- La₃IrPt (001) [C2/m], 9.4 Å thin film: r²SCAN+SOC (remark: doubtful: it includes the strain energy of another functional's geometry) surface energy 0.54 J/m^2